Simulation summary

HfPdCu (P4/mmm) | r2SCAN | bulk modulus: 164 GPa
BaCuBSe3 (C2/m), (001) facet, 21.2 Å film | vdW-DF | E_vac − E_VBM: 4.28 eV
Cu4Zn2SiGeSe8 (Amm2) | PBEsol+SOC | theoretical energy band gap: 0.00 eV
La6AlCrO2 (Fm-3m) | PBEsol | DOS spin polarization near EF: 1.53 % | Hill shear modulus: 32.93 GPa | polycrystalline transverse sound velocity: 2.270 km/s | θD from elastic constants: 259.6 K